{"formula": "pristine Rh(111)", "case": "ordered monolayer of the phosphonic acid C6H2F5O3P (R-PO(OH)2 → RPO3H* + ½ H2, R = pentafluorophenyl), 3.22 molecules per nm², 2 per cell", "xc": "rev-vdW-DF2", "mean number of bonds to the surface [per molecule]": 3, "mean bond length from the molecule's O to the surface's Rh [Å]": 2.27}
{"formula": "bare rutile TiO2(110)", "case": "ordered monolayer of the phosphonic acid C12H11O3P (R-PO(OH)2 → RPO3H* + H*, R = biphenyl-4-yl, H* on a surface anion), 3.49 molecules per nm², 2 per cell", "xc": "rev-vdW-DF2", "remark": "sensitive to the slab's thickness; protons moved, so the layer isn't quite the equation's product", "mean number of bonds to the surface [per molecule]": 1.5, "mean bond length from the molecule's O to the surface's Ti [Å]": 2.07}
{"formula": "pristine Co(0001)", "case": "ordered monolayer of the carboxylic acid C8H8O2 (R-COOH → RCOO* + ½ H2, R = benzyl), 4.76 molecules per nm², 2 per cell", "xc": "rev-vdW-DF2", "mean number of bonds to the surface [per molecule]": 2, "mean bond length from the molecule's O to the surface's Co [Å]": 1.98}
{"formula": "pristine Pt(111)", "case": "ordered monolayer of C6H6O (R-OH → RO* + ½ H2, R = phenyl), 3.75 molecules per nm², 1 per cell", "xc": "rev-vdW-DF2", "mean number of bonds to the surface [per molecule]": 2, "bond length from the molecule's O to the surface's Pt [Å]": 2.10, "bond length from the molecule's C to the surface's Pt [Å]": 2.19}
{"formula": "bare wurtzite ZnO(10-10)", "case": "ordered monolayer of the thiol C7H8S (R-SH → RS* + H*, R = benzyl, H* on a surface anion), 2.98 molecules per nm², 1 per cell", "xc": "rev-vdW-DF2", "mean number of bonds to the surface [per molecule]": 2, "mean bond length from the molecule's S to the surface's Zn [Å]": 2.40}